- tetradymite-type Bi2SeTe2 in R-3m, sheet, 3 layers: r2SCAN+D3(BJ) cleavage energy E_cl 0.31 J/m2
- MoReS4 in Pmmn, two-dimensional crystal, 1 layer: PBE+D3(BJ) cleavage energy E_cl 0.59 J/m2
- Ge2Al2S5 in P-3m1, two-dimensional crystal, 1 layer: vdW-DF-C09 cleavage energy E_cl 0.43 J/m2
- Mo2SeS3 in Cm, two-dimensional crystal, 2 layers: PBE+D3(BJ) cleavage energy E_cl 0.54 J/m2
- TiS2 in P-3m1, two-dimensional crystal, 3 layers: PBE+D3(BJ) cleavage energy E_cl 0.56 J/m2
- 3R-MoS2 in R3m, sheet, 1 layer: PET-MAD-S 1.6+D3(BJ) (machine-learned potential) cleavage energy E_cl 0.47 J/m2
- C in Fmmm, sheet, 5 layers: DFT (LDA) (remark: doubtful) cleavage energy E_cl 0.18 J/m2
- β-PbO in Pbcm, two-dimensional crystal, 1 layer: r2SCAN+rVV10 cleavage energy E_cl 0.36 J/m2
- BiSb3Se2Te4 in Cm, two-dimensional crystal, 2 layers: PBE+D3(BJ) cleavage energy E_cl 0.45 J/m2
- Nb2W2MoS10 in Cm, sheet, 1 layer: rVV10 cleavage energy E_cl 0.49 J/m2
- InGaSSe in R3m, sheet, 1 layer: SevenNet-0+D3(BJ) (machine-learned potential) cleavage energy E_cl 0.29 J/m2
- SnGeSb4Te8 in P2/m, two-dimensional crystal, 1 layer: rev-vdW-DF2 cleavage energy E_cl 0.32 J/m2